DFT results

When an arsenic dopant on a gallium site (As_Ga) in monoclinic gallium oxide (Ga(oct) site, charge state 0, [defect] = 1 × 10²⁰ cm⁻³, axes labelled so that b < c < a) is calculated with PBEsol (partly with r²SCAN force constants) + T-matrix and Boltzmann transport (remark: the same calculation in r2SCAN missed its lab check), the κph (∥ a, 300 K) is 11.7 W/m·K, the lattice thermal conductivity along the b axis at room temperature is 19.1 W/m·K and the lattice contribution to the thermal conductivity normal to both the a and b axes at room temperature is 15.4 W/m·K.

When a bismuth dopant on a carbon site (Bi_C) in 3C-silicon carbide (space group F4̄3m, no. 216) (defect charge +1, concentration 1e20 cm⁻³, carrier-phonon scattering not included) is calculated with HSE06 (partly with r²SCAN force constants) + T-matrix and Boltzmann transport (remark: the same calculation in r2SCAN missed its lab check on dopants that give free carriers; the defect's scattering is probably a little low), the κph at room temperature for a 20 nm phonon-boundary scattering length is 29.1 W/m·K, the κph at room temperature for a 100 nm phonon-boundary scattering length is 61.8 W/m·K and the κph at room temperature for a 1000 nm phonon-boundary scattering length is 94.3 W/m·K.

When interstitial N in C (space group Fd-3m) (charge +1, no free-carrier scattering, 1e20 defects/cm³) is calculated with r²SCAN + T-matrix and Boltzmann transport (remark: this method missed its lab check on dopants that give free carriers), the phonon thermal conductivity at room temperature including only the defect's force-constant perturbation and not its mass is 490 W/m·K.

We ran r²SCAN + T-matrix and Boltzmann transport on a silicon interstitial (Siᵢ) in corundum (alumina) (charge state +4, free-carrier scattering neglected, directionally averaged) (remark: this method missed its lab check on dopants that give free carriers; the defect's scattering is probably a little low) and found that its κL at room temperature with 1 × 10¹⁷ defects/cm³ is 39.5 W/m·K, its phonon heat conductivity for 1 × 10¹⁸ defects per cubic centimetre at room temperature is 39.3 W/m·K, its phononic thermal conductivity at room temperature with 1 × 10¹⁹ defects per cubic centimetre is 37.5 W/m·K, its kph (300 K, defect conc. 1e20 cm⁻³) is 28.1 W/m·K and its lattice thermal conductivity at room temperature for a defect concentration of 1 × 10²¹ cm⁻³ is 14.2 W/m·K.

When As on N's site in wurtzite AlN (space group P63mc) (charge +1, 1 unpaired electron, no free-carrier scattering, 1e20 defects/cm³, averaged over directions) is calculated with PBEsol (partly with r²SCAN force constants) + T-matrix and Boltzmann transport (remark: the same calculation in r2SCAN missed its lab check on dopants that give free carriers; the defect's scattering is probably a little low; leaves out scattering by the defect's spin or reorientation; from a small supercell, whose images affect the defect strongly; sensitive to a small gap between the defect's levels), the κph at room temperature for a 20 nm phonon-boundary scattering length is 23.5 W/m·K, the κph at room temperature for a 100 nm phonon-boundary scattering length is 41.2 W/m·K and the κph at room temperature for a 1000 nm phonon-boundary scattering length is 56.8 W/m·K.

When B on Ga's site in zinc-blende GaSb (space group F-43m) (neutral) is calculated with HSE06 (partly with r²SCAN force constants) + T-matrix and Boltzmann transport (remark: the same calculation in r2SCAN missed its lab check), the κL at room temperature with 1 × 10¹⁷ defects/cm³ is 40.8 W/m·K, the phonon heat conductivity for 1 × 10¹⁸ defects per cubic centimetre at room temperature is 40.6 W/m·K, the phononic thermal conductivity at room temperature with 1 × 10¹⁹ defects per cubic centimetre is 38.7 W/m·K, the kph (300 K, defect conc. 1e20 cm⁻³) is 28.8 W/m·K and the lattice thermal conductivity at room temperature for a defect concentration of 1 × 10²¹ cm⁻³ is 12.9 W/m·K.

We ran HSE06 (partly with r²SCAN force constants) + T-matrix and Boltzmann transport on a barium dopant on a gallium site (Ba_Ga) in wurtzite gallium nitride (-1 charge state, 1 × 10²⁰ defects per cm³, excluding scattering by free carriers, isotropic average) (remark: the same calculation in r2SCAN missed its lab check on dopants that give free carriers; from a small supercell, whose images affect the defect strongly) and found that its lattice thermal conductivity at room temperature with defect scattering from the mass difference only is 147 W/m·K.

We ran HSE06 (partly with r²SCAN force constants) + T-matrix and Boltzmann transport on Ge on Mg's site in MgO (space group Fm-3m) (charge +2, no free-carrier scattering, 1e20 defects/cm³) (remark: the same calculation in r2SCAN missed its lab check on dopants that give free carriers; the defect's scattering is probably a little low) and found that its κph at room temperature for a 20 nm phonon-boundary scattering length is 16.7 W/m·K, its κph at room temperature for a 100 nm phonon-boundary scattering length is 25.8 W/m·K and its κph at room temperature for a 1000 nm phonon-boundary scattering length is 34.7 W/m·K.